α-cristobalite SiO2(101) with 4.9 single silanols per nm², O atom (in C6H19BHfN3O2; bonded to H and B; accepting an H bond from O) of the adsorbed product of the step B-O-H* + Hf(NMe2)4 → B-O-Hf(NMe2)3* + HNMe2 (earlier: BCl3 binds at O-H and loses Cl as HCl, then H2O replaces the grafted group's Cl with OH, releasing HCl (twice)), coverage 0.61 per nm²; r2SCAN+rVV10 (remark: the product may have lower forms); bond length d(O-H): 0.96 Å; bond length d(O-B): 1.38 Å; hydrogen-bond distance to the H of the donor O–H group: 1.91 Å; vertical position with respect to the top non-H surface atom prior to adsorption: 1.3 Å
a-Al2O3 (7.2 OH/nm²), surface O atom (bonded to H and Al, and to Si of the adsorbate; donating an H bond to Cl; 0.5 Å below the adsorbate-free surface's top heavy atom) beside reacted SiMe2Cl2 (split into C2H6ClSi (on O) and Cl (with no bond to the surface)), coverage 0.90 per nm²; r2SCAN+rVV10 (remark: one small patch, and a learned potential made the glass; the surface is metastable, as it has a lower form; other products may be lower); bond length d(O-H): 1.01 Å; bond length d(O-Al): 1.95 Å; O–Si(ads) bond length: 1.70 Å; H-to-acceptor separation in the H bond donated to chlorine: 1.97 Å